Computed values

We ran PET-OMat-S (machine-learned potential) on Ba2BiTaO6 (C2/m) (+3% biaxial strain in the (100) plane, other dimensions held) and found that its energy relative to the unstrained cell is 25.36 meV/atom and its mean in-plane stress, positive in tension is 7.630 GPa.